1. Co2NiMn (space group I4/mmm), on the lattice of Co2NiAl: PBE Fermi velocity averaged over the Fermi surface 2.106 10⁵ m/s, largest on-site spin moment 2.926 μ_B
2. Ga1 In3 S4 (space group P3m1, No. 156), lattice parameters set to In3GaSe4 values: HSE06@PBE calculated bandgap energy 1.1 eV
3. Sr2ScNbO6 (space group P4/mmm): r²SCAN (remark: doubtful) hole effective mass (harmonic mean over directions) 1.450 m_e
4. Co1 Gd1 Ni4 (space group Cmmm, No. 65), +1% [100] uniaxial strain: PET-OMat-S (machine-learned potential) cell volume per atom 14 Å³ per atom
5. InGaAsSb (space group R3m): PBE (remark: without LO-TO splitting) highest phonon wavenumber at q = 0 (without LO–TO splitting) 229 cm^-1
6. Pb2TeS (space group R-3m), +3% biaxial strain in the (0001) plane, other dimensions held: LDA calculated min. direct gap 0.668 eV
7. Cr1 In1 O8 V2 (space group C2/m, No. 12), (001) biaxial strain, ε = -2%: PBEsol largest on-site spin moment 2.625 μ_B, E_strained − E_unstrained 6.548 meV atom⁻¹, average in-plane stress (tensile positive) -3.935 GPa
8. Ga3 Nb1 (space group I4/mmm, No. 139): PBE (remark: doubtful) ħω_p (directional average) 2.195 eV, in-plane Drude plasma frequency 2.129 eV, ρ0λ within the basal plane 55.11 10⁻¹⁶ Ω m²